First-principles data

Ni3Sb (space group I4/mmm)
functional: PBEsol
remark: without LO-TO splitting
ω$_{max}$(Γ): 256 1/cm

SSe$_{2}$Sr$_{3}$ (space group P$\bar{3}$m1, #164)
functional: PBEsol
remark: without LO-TO splitting
ω$_{max}$(Γ): 231 1/cm

GaOSc$_{3}$ (space group Cmcm, #63)
functional: SevenNet-l3i5 (machine-learned potential)
remark: without LO-TO splitting
ω$_{max}$(Γ): 323 1/cm

AuC$_{2}$SV$_{4}$ (space group P$\bar{6}$m2, #187)
functional: PBEsol
remark: without LO-TO splitting
ω$_{max}$(Γ): 706 1/cm

Ir$_{4}$Mg (space group I4/m, #87)
functional: PET-MAD-S 1.6 (machine-learned potential)
remark: without LO-TO splitting
ω$_{max}$(Γ): 324 1/cm

Al$_{2}$CuNi$_{2}$ (space group R3m, #160)
functional: PBEsol
remark: without LO-TO splitting
ω$_{max}$(Γ): 366 1/cm

CuFeZr$_{3}$ (space group C2/m, #12)
functional: EAM (force field)
remark: doubtful: it relaxed to a cell whose proportions differ from the given one's by over 8%; without LO-TO splitting
ω$_{max}$(Γ): 304 1/cm

TiCu2Al4 (space group R3m)
functional: EAM (force field)
remark: without LO-TO splitting
ω$_{max}$(Γ): 289 1/cm

Sc4AuSe3 (space group P2/c)
functional: PET-MAD-S 1.6 (machine-learned potential)
remark: without LO-TO splitting
ω$_{max}$(Γ): 230 1/cm

Fe$_{2}$Mn$_{4}$Ni$_{3}$Pt (space group P4mm, #99)
functional: r2SCAN
remark: doubtful: it relaxed to a cell whose proportions differ from the given one's by over 8%; without LO-TO splitting
ω$_{max}$(Γ): 281 1/cm

ordered MoS$_{1.5}$Te$_{0.5}$ (space group C2/m, #12)
functional: SevenNet-l3i5+D3(BJ) (machine-learned potential)
remark: without LO-TO splitting
ω$_{max}$(Γ): 430 1/cm

NbTa$_{4}$W (space group P4/mmm, #123)
functional: MACE-MPA-0 (machine-learned potential)
remark: without LO-TO splitting
ω$_{max}$(Γ): 187 1/cm

GeSc$_{5}$Te$_{4}$ (space group I4/m, #87)
functional: PET-MAD-S 1.6 (machine-learned potential)
remark: without LO-TO splitting
ω$_{max}$(Γ): 250 1/cm

AgCoY$_{2}$ (space group P4/mmm, #123)
functional: MACE-MPA-0 (machine-learned potential)
remark: without LO-TO splitting
ω$_{max}$(Γ): 161 1/cm

BiSc$_{2}$Se (space group R$\bar{3}$m, #166)
functional: PET-MAD-S 1.6 (machine-learned potential)
remark: without LO-TO splitting
ω$_{max}$(Γ): 213 1/cm

Au8CuIn2 (space group Immm)
functional: PBEsol
remark: without LO-TO splitting
ω$_{max}$(Γ): 158 1/cm